{"formula": "lithium cyanide", "sg": "P4/nmm, tetragonal", "xc": "rev-vdW-DF2", "E_f [eV atom⁻¹]": -0.2, "observed": "LiCN (Pnma): formation enthalpy = -121 kJ/mol"}
{"formula": "CaMg2Sb2", "sg": "P-3m1", "xc": "GGA-PBE", "E_f [eV atom⁻¹]": -0.7}
{"formula": "TaLuSr2O6", "sg": "Fm-3m, cubic", "xc": "r2SCAN meta-GGA", "E_f [eV atom⁻¹]": -3.4}
{"formula": "Ir17Mo2U", "sg": "R-3m, rhombohedral", "xc": "r2SCAN meta-GGA", "E_f [eV atom⁻¹]": -0.2}
{"formula": "Li2VO6P", "sg": "Pna2_1, orthorhombic", "xc": "r²SCAN+U", "E_f [eV atom⁻¹]": -2.5}
{"formula": "GaLa2Ge2", "sg": "Cmcm, orthorhombic", "xc": "DFT-LDA", "E_f [eV atom⁻¹]": -0.8}
{"formula": "ScNiRb2F6", "sg": "I4/mmm, tetragonal", "xc": "r²SCAN+U", "E_f [eV atom⁻¹]": -3.2}
{"formula": "Fe3Pt", "sg": "Fm-3m", "xc": "GGA-PBE", "E_f [eV atom⁻¹]": -0.1}